Formula	Symmetry	Case	Functional	Remark	Result
Ru	P63/mmc	cleavage through a sheet of Te on Ru sites in the (0001) plane, 3.95 Te per nm² or 1 per 4 primitive cells of the plane, neutral cell, cut between atomic planes 2.13 Å apart, with Te on the relaxed surface after cleaving	r2SCAN meta-GGA	-	work function (of the face with Te) 4.62 eV
hydroxylated MgO(111) substrate with 13.1 × 10¹⁴ bridging OH groups/cm²	-	Si atom (in SiH2; bonded to 2 H, and to 2 O of the surface) of reacted SiH2Cl2 (split into SiH2 (on O) and 2 × Cl (with no bond to the surface)), adsorbate coverage of 1.09 per nm²	r2SCAN ΔSCF on r2SCAN+rVV10 geometries	its lab check passed, but had no case like this; other products may be lower	Si 2p3/2 core-level binding energy (CLBE, from the surface's pre-adsorption vacuum level, aligned to one measured peak) 104.76 eV
A-type La2O3	-	iron atom occupying a lanthanum lattice site (FeLa), charge +2, spin 7/2, about Cs symmetry, nucleus: La with 8 O at 2.35 to 2.85 Å, 4.2 Å from the atom with the most spin	HSE06 hybrid DFT	-	Voronoi atomic spin population ρ -0.010 electrons; N_p↑ − N_p↓ in the atom's PAW sphere -0.001 electrons; d contribution to the site's PAW-sphere spin magnetisation -0.004 electrons; N_f↑ − N_f↓ in the atom's PAW sphere -0.001 electrons
the product complex of the gas-phase ligand exchange NiCl2 + Al(C2H5)3 → Ni(C2H5)Cl + Al(C2H5)2Cl	-	triplet	ωB97X-D3(BJ)	-	interatomic distance R(Ni-Cl) for the bond cleaved during the reaction 2.29 Å; bond order (Mayer) of the Ni–Cl bond broken on going from reactants to products 0.56; interatomic distance R(Al-C) for the bond cleaved during the reaction 4.27 Å; bond order (Mayer) of the Al–C bond broken on going from reactants to products 0.00; d(Ni–C) for the bond formed by the reaction 1.95 Å; bond order (Mayer) of the Ni–C bond formed on going from reactants to products 1.00
regular O atom near the interface of amorphous SiO2 on rutile SnO2(101)	-	1.9 Å into the amorphous SiO2 from interface 1, total charge +1, reaction: O-H → H on another O, sought towards the channel's middle	r2SCAN + transition-state theory with a kT/h prefactor	one path at one site in one model; a route with other bond changes is lower; not checked against measurements	log10 of the ZPE-corrected forward rate constant in s⁻¹ at 125 °C 0.8; log10 of the ZPE-corrected forward rate constant in s⁻¹ at 400 °C 6.0; log10 of the reverse-reaction rate per second with zero-point vibrational energy correction, 125 °C 10.6; log10 of the reverse-reaction rate per second with zero-point vibrational energy correction, 400 °C 11.8
Si(111) with each topmost Si atom capped by a single H	-	band of the N-C stretch of CH2 bonded to C and N (mixed with the N-C stretch of CH3 bonded to N; 3 modes per cell) at the reacting site after the step Si-H* + Hf(NEtMe)4 → Si-Hf(NEtMe)3* + HNEtMe, 1.2 nm² surface cell	r2SCAN+rVV10	the product may have lower forms	intensity-weighted band center in the harmonic approximation 1175 1/cm
the aqueous oxidation of the Si-Si bond of SiH2(OH)-SiH3 (a cluster model of silicon) by H2O2 with F⁻	-	3 further explicit waters, etchant at 1 mol/L, its parts already together, multistep oxidation	ωB97M-V/SMD//B3LYP-D4	this method missed its lab check	activation free energy at 25 °C (largest rise from the reactants or any earlier minimum) 62.0 kJ mol⁻¹; log10 of the per-bond transition state theory rate in s⁻¹ at 25 °C with 1 M preformed etchant complex 1.9
TaN	#189	silicon diffusion via vacancies, Ta-site species + V_Ta pair, chemical-potential range cut off by elemental precipitation or spontaneous vacancies, stability against other compounds not imposed	PBEsol on r2SCAN geometries	the same calculation in r2SCAN missed its lab check; may not be converged with the cell's size; diffusion in real samples may be far faster	Ta-rich activation energy for diffusion via equilibrium vacancies 6.79 eV; N-rich activation energy for diffusion via equilibrium vacancies 4.10 eV
V_O + S near the interface of a-Al2O3 on a-InGaZnO4	-	5.1 Å deep in a-Al2O3, measured from interface 1	HSE06 hybrid DFT	one site in one model; the passivant doesn't stay bonded at the defect; the defect moves or rebonds away from this site	total spin moment in charge state +6 0.00 Bohr magnetons; shortest bond distance from the S atom, to a neighbouring O, charge state +6 1.529 Å; Q(S) from IAO analysis, charge state +6 1.75 e
bare GaAs(110)	-	band of the rock of CH3 bonded to Si (the highest in wavenumber of 3 such; 3 modes per cell) at the reacting site after the step SiMe3(NMe2) → SiMe3* + NMe2*, 1.4 nm² cell	DFT (PBEsol)	the product may have lower forms	intensity-weighted band center in the harmonic approximation 814 1/cm
Te-doped In2O3 (Ia-3, 9.5×10²⁰ cm⁻³, 3.12% of In sites substituted)	-	uncharged dopants in a regular array, each next to 6 oxygen atoms, r2SCAN lattice as before doping, point symmetry 3 at the dopant, SOC ignored	TASK on r2SCAN geometries	not checked against measurements; another form is close in energy, and other methods may prefer it	scattering potential of the dopant for conduction electrons (product of cell volume and r.m.s. matrix element, wave vector change 0.62 Å⁻¹, 1.21 eV from the band edge) 150 eV Å³
wurtzite AlN	P63mc	Hf on Al's site next to a vacancy of Al, charge +1, spin 3/2, about Cs symmetry, nucleus: N with 3 Al at 1.89 to 1.94 Å, 3.54 Å from the atom with the most spin	HSE06 hybrid DFT	the ground state is unsure	¹⁴N isotropic hyperfine coupling constant 9.69 MHz; ¹⁴N anisotropic hyperfine constant b (A∥ = a + 2b) 12.2 MHz; C_Q(¹⁴N) 5.21 MHz; nuclear quadrupole coupling asymmetry η 0.09; Voronoi atomic spin population ρ 0.812 electrons; PAW-sphere s spin population of the atom 0.020 electrons
single Zr atom on freestanding h-BN monolayer with a 21.8° tilt grain boundary of pentagon-heptagon (5-7) pairs containing N-N bonds	-	adatom site after deposition from below	r2SCAN+rVV10	this method missed its lab check	height relative to the layer mid-plane (negative below) -2.22 Å
bare zinc-blende ZnS(110)	-	etch step *Zn + *SH + HCl(g) → *Zn-Cl + H2S(g) (HCl turning SH into H2S; once the site has reacted with 1 HCl), 1.22 nm² cell	transition-state theory on ωB97M-V//r2SCAN+rVV10	not checked against measurements; a barrierless path may exist	base-10 logarithm of the forward rate per unoccupied site in s⁻¹, from the gas at 1 Torr, 25 °C -3.3; base-10 logarithm of the forward rate per unoccupied site in s⁻¹, from the gas at 1 Torr, 250 °C -1.0; base-10 logarithm of the forward rate per unoccupied site in s⁻¹, from the gas at 1 Torr, 600 °C 0.3; log10 k_ads→TS (s⁻¹) at 25 °C, adsorbed state as reactant -2.3; log10 k_ads→TS (s⁻¹) at 250 °C, adsorbed state as reactant 3.8; log10 k_ads→TS (s⁻¹) at 600 °C, adsorbed state as reactant 7.1
gaseous ZrCl3(NiPr2)	-	name: trichloro(diisopropylamido)zirconium	G0W0@ωB97X-D3(BJ)//ωB97X-D3(BJ)	not checked against measurements	electron binding energy of occupied level 19, numbered downward from the highest with degenerate levels taken together 22.8 eV; electron binding energy of occupied level 20, numbered downward from the highest with degenerate levels taken together 23.5 eV; electron binding energy of occupied level 21, numbered downward from the highest with degenerate levels taken together 24.1 eV; electron binding energy of occupied level 22, numbered downward from the highest with degenerate levels taken together 25.5 eV; electron binding energy of occupied level 23, numbered downward from the highest with degenerate levels taken together 28.0 eV; electron binding energy of occupied level 24, numbered downward from the highest with degenerate levels taken together 37.9 eV
CuAl2	I4/mcm	Ru-N pair (Ru on Cu's site and interstitial N), θ phase structure, 96-site supercell, 3.84 Å apart, sharing 1 host neighbour, N beside 4 Al	r2SCAN meta-GGA	not checked against measurements	pair binding energy (positive when binding is favorable) 0.090 eV
the aqueous conversion of [Sc(C2H7O7P2)(H2O)6]²⁺ (square antiprismatic, singlet, ligand bound by 2 phosphoryl O, protonated at alcohol O and phosphoryl O ×3) to [Sc(C2H7O7P2)(H2O)5]²⁺ (capped trigonal prismatic, singlet, ligand bound by 2 phosphoryl O, protonated at alcohol O and phosphoryl O ×3)	-	balanced by liquid water; ligand, in any protonation state: 1-hydroxyethane-1,1-diphosphonate	r2SCAN-D4/SMD//B3LYP-D4 with no outer waters	not checked against measurements	standard-state Gibbs free energy change (25 °C) -4.4 kJ mol⁻¹
corundum (Al2O3)	-	yttrium–zinc complex (YAl–ZnAl), charge +1, spin 1, about C1 symmetry, nucleus: Y with 8 O at 2.07 to 3.03 Å, part of the defect, 3.09 Å from the atom with the most spin	PBEsol on HSE06 geometries	the isotropic part lacks core polarization	⁸⁹Y isotropic hyperfine coupling constant -3.88 MHz; anisotropic ⁸⁹Y hyperfine parameter b (A∥ = a + 2b) -2.16 MHz
SnO2 (amorphous)	-	one He atom, at one cell's bottleneck, in a ring of 5 Sn and 5 O atoms, centred 1.83 Å from the nearest atom of the undisturbed glass, closest contact He to O 2.13 Å, at the transition state	r2SCAN+rVV10	a learned potential made the glass	highest harmonic normal-mode frequency of the gas species with the glass network fixed 640 1/cm; 2nd highest harmonic frequency of the guest (host atoms fixed) 540 1/cm
3C-SiC	#216	rhodium atom occupying a silicon lattice site (RhSi), M_tot = 0 μ_B at q = +1, M_tot = 1 μ_B at q = 0	HSE06 + one-dimensional multiphonon theory	other routes probably dominate; such values missed their lab check badly, and real capture can be far faster	direct multiphonon hole capture cross-section at 300 K, charge state 0 3.4e-23 cm²; direct multiphonon hole capture cross-section at 150 K, charge state 0 2.4e-23 cm²; direct multiphonon hole capture cross-section at 450 K, charge state 0 8.5e-23 cm²; C_p (300 K, direct multiphonon capture, defect charge q = 0 before capture) 3e-16 cm³/s; local Arrhenius activation energy of the cross-section for capturing a hole at charge 0, near 300 K 0.04 eV
self-trapped holes (a peroxide at charge +2) in amorphous In-Ga-Zn oxide (In:Ga:Zn = 2:3:1)	-	VBM O site, atoms within a few Å, initially threefold coordinated by Ga (1.90 Å), Zn (1.96 Å), In (2.09 Å), E_F = CBM, reference: perfect film	HSE06 hybrid DFT	a learned potential made the glass; not checked against measurements, and a related check on crystals missed; one site in one model	ΔE_f (charge +2) 3.14 eV
bare Ta(110)	-	ordered monolayer of the amine C8H19N (R-NH2 → RNH2*, R = octyl), 3.72 molecules per nm², 2 per cell	optB88-vdW on rev-vdW-DF2 geometries	this kind of calculation missed its lab check; such changes were mostly too negative; noisy by about 0.05 eV	work function difference (coated minus uncoated) -2.56 eV
Mo5Si3	#140	W5Si3-type phase, stretched in the [110] direction under uniaxial stress conditions	DFT (PBEsol)	past the first instability in r2SCAN	true stress in tension at 27.5% strain 26.9 GPa
AgCl(100)	-	reaction Ag* + Cl* + HCOOH(g) → Ag vacancy + Ag(HCOO)(g) + HCl(g) at a top Ag atom (originally bonded to 4 Cl), 1.81 nm² supercell	HSE06-D3(BJ)//r2SCAN+rVV10	r2SCAN+rVV10 missed its lab check on which materials etch; the whole slab distorted, so it may not be the real surface	energy of the overall reaction per atom removed 3.56 eV
bare TiO2 rutile (110) surface	-	N atom (in C6H18HfN3; bonded to 2 C and Hf) of reacted Hf(NMe2)4 (split into C6H18HfN3 (on O and Ti) and C2H6N (on Ti)), adsorbate coverage of 0.87 per nm²	HSE06 ΔSCF on r2SCAN+rVV10 geometries	not checked against measurements; other products may be lower	N 1s XPS peak shift in binding energy, with N bonded to 2 C and one Hf in vapor-phase Hf(NMe2)4 set to zero 0.85 eV
gaseous ZnMe(iBu)	-	name: isobutyl(methyl)zinc	G0W0@ωB97X-D3(BJ)//ωB97X-D3(BJ)	not checked against measurements	electron binding energy of occupied level 14, numbered downward from the highest with degenerate levels taken together 21.4 eV; electron binding energy of occupied level 15, numbered downward from the highest with degenerate levels taken together 21.6 eV; electron binding energy of occupied level 16, numbered downward from the highest with degenerate levels taken together 22.3 eV; electron binding energy of occupied level 17, numbered downward from the highest with degenerate levels taken together 25.2 eV
TiN(111), with a full layer of NH in the places of the next N	-	reaction N-H* + AlMe2(OiPr) → N-AlMe(OiPr)* + CH4 (first ligand exchange), 0.93 nm² supercell	r2SCAN+rVV10	-	bond distance of the new Al-N bond in the product state 1.88 Å
ZrSiO4	I41/amd	Cu on Si's site	HSE06 hybrid DFT	less sure for a partly filled d or f shell; the host's gap may be too narrow; this method missed its lab check	trap level E_t − E_v (+/0) 0.50 eV; trap depth E_c − E_t (+/0) 5.96 eV; trap level E_t − E_v (0/-) 1.16 eV; trap depth E_c − E_t (0/-) 5.30 eV; trap level E_t − E_v (-/2-) 2.60 eV; trap depth E_c − E_t (-/2-) 3.86 eV
amorphous In-Ga-Zn-O (In:Ga:Zn = 1:4:1)	-	Ga atom (bonded to 4 O at 1.82 to 1.97 Å), defect-free, melt-quenched sample 6	r2SCAN with semicore states	such values missed their lab check; a learned potential made the glass	⁷¹Ga C_Q 26.7 MHz
interstitial oxygen in amorphous indium gallium zinc oxide (In:Ga:Zn = 10:1:1)	-	mean of the values at the individual sites	HSE06 hybrid DFT	a learned potential made the glass; not checked against measurements; it may sooner change its charge at most sites; a lower hop is often missed	lowest single-hop barrier (charge -2, the spare oxide ion moves on) 0.92 eV; lowest single-hop barrier (charge 0, the O-O bond passes to another pair of O) 1.47 eV
Bi adatom on W(100)	-	-	RPBE	the same calculation in r2SCAN+rVV10 missed its lab check on barriers	hopping barrier along the easiest diffusion direction 0.782 eV; adatom migration barrier for hopping in the second most favourable direction 0.994 eV
GaSb	F-43m	under a constant hydrostatic pressure of 4 GPa, in tension along [100], other stresses relaxed, stress and strain counted from the hydrostatic state	r2SCAN meta-GGA	-	transverse strain ε_[010] under an applied tensile strain of 27.5% -7.0 %; transverse strain ε_[010] under an applied tensile strain of 28.7% -7.5 %; transverse strain ε_[010] under an applied tensile strain of 30% -8.3 %